In4GeS3 in I4/mmm, (100) surface, 13.9 Å film by r²SCAN -> work function Φ 4.1 eV
AlSb in No. 136, (101) surface plane, 11.3 Å film by LDA -> CBM depth below vacuum 4.3 eV; vs observed: AlSb (zincblende, F-43m): electron affinity = 3.65 eV
TiHfW2Si2Ge6 in No. 5 by LDA (remark: doubtful: it includes the strain energy of another functional's geometry) -> formation energy from the elements -0.3 eV atom⁻¹
AlCu4WTi2 in No. 11 by GGA-PBEsol -> θ_D from elastic constants 347.4 K
Ga2S2Se in I41md, Al substituting for Ga, 1 in 12 by r²SCAN -> unit cell dimension a 6.901 Å, length of lattice vector c 10.47 Å, doped-site bond distance d_avg, averaged over the 4 nearest neighbours 2.308 Å, volume change per atom -0.155 %
AlPdMg2 in No. 194, (0001) surface plane, 17.2 Å film by BLYP -> N(E) within ~0.2 eV of E_F 0.325 states/eV per atom
AuAsTe in C2/m, (100) surface, 5.9 Å film by MS0 (remark: doubtful: it includes the strain energy of another functional's geometry) -> surface formation energy 0.2 J m-2
NiGeO3 in R-3, (0001) surface, 13.6 Å film by GGA-PBEsol -> surface formation energy 0.8 J m-2
AlFe2 in No. 141, (110) surface plane, 7.6 Å film by HSE (remark: doubtful: it includes the strain energy of another functional's geometry) -> surface formation energy 2.0 J m-2
Bi2Te3-type In2Te3, zirconium substitutional on indium, 1 in 14 by r2SCAN+D3(BJ) -> unit cell dimension a 4.246 Å, length of lattice vector c 30.23 Å, doped-site bond distance d_avg, averaged over the 6 nearest neighbours 2.939 Å, volume change per atom 1.987 %
InRh4Mg5 in No. 123 by HSE (remark: doubtful: it includes the strain energy of another functional's geometry) -> formation energy from the elements -0.5 eV atom⁻¹
Ir4LaGe6 in No. 121, (001) surface plane, 13.4 Å film by LDA -> work function Φ 4.9 eV
AgCuNi12Ir2 in No. 65 by GGA-PBEsol -> N(E) within ~0.4 eV of E_F 1.546 states/eV per atom, spin polarisation near the Fermi level -33.43 %, maximum atom-resolved spin moment 0.563 μ_B, ΔH_mix relative to IrNi6Cu (Fmmm) and IrNi6Ag (Fmmm) 4.086 meV/atom
Ga7N4P3 in No. 8, oxygen substitutional on nitrogen (site 2 of 4), 1 in 12 by r²SCAN -> unit cell dimension a 6.054 Å, cell length b 3.494 Å, length of lattice vector c 20.07 Å, doped-site bond distance d_avg, averaged over the 4 nearest neighbours 2.146 Å, volume change per atom 1.291 %
SrMgRh4 in F-43m, Cu substituting for Rh, 6.25% Cu by r²SCAN -> unit cell dimension a 7.473 Å, doped-site bond distance d_avg, averaged over the 6 nearest neighbours 2.639 Å, volume change per atom -0.457 %
Pb5Se2Te3 in No. 71, (100) surface plane, 8.9 Å film by WC (remark: doubtful: the cells may differ in a second way, such as a distortion that only some of them made, so their differences needn't come from the stated change) -> CBM depth below vacuum 3.7 eV
GaCu2Ni3 in No. 164, silver substitutional on copper, 1 in 12 by GGA-PBEsol -> N(E) within ~0.4 eV of E_F 0.520 states/eV per atom
Mn2Au4Pd3 in C2/m by GGA-PBEsol (remark: not the ground state) -> volume per atom 15 Å3/atom
Pt11Al5 in P2/m, Zn substituting for Pt (site 1 of 7), 1 in 22 by HSE (remark: doubtful: it includes the strain energy of another functional's geometry) -> ΔE_sub -0.7 eV
Mg3SrBa2O6 in No. 5 by HSE -> calculated E_g 4.7 eV
CdLi2SiSeS2Te in No. 1 by GGA-PBEsol -> ΔH_mix relative to Li2CdSiSe3Te (Cm) and Li2CdSiS3Te (Cm) -3.191 meV/atom
Mg6ZnGa in I4/mmm, Li substituting for Ga, 1 in 5 by rVV10 -> N(E) within ~0.4 eV of E_F 0.376 states/eV per atom
Al3Ni2Ta in No. 123, neutral native aluminum interstitial, 24-atom cell by GGA-PBEsol (remark: doubtful: a label or description may not fit the structure that was computed) -> N(E) within ~0.4 eV of E_F 0.323 states/eV per atom
Hf2Cu2GeSiBi2 in No. 115 by GGA-PBEsol -> volume per atom 19 Å3/atom